Computed values

Ga₄N₃As in P3m1, trigonal, +3% biaxial strain in the (10-10) plane
functional: DFT-LDA
theoretical band-gap energy: 0.0 eV

TaNiSi₄ in R-3m, rhombohedral
functional: HSE12s
theoretical band-gap energy: 0.0 eV

hexagonal Sb₂Te
functional: rev-vdW-DF2
theoretical band-gap energy: 0.0 eV

AlCu in Cmcm, orthorhombic
functional: DFT-LDA
theoretical band-gap energy: 0.0 eV
experiment: AlCu (C2/m): band gap = 0 eV (metallic, no gap)